First-principles data

HSE06 run on half-Heusler FeTiTe finished: calculated band gap = 2.03 eV
HSE06 run on Li2SO4·H2O [P21] finished: calculated band gap = 7.81 eV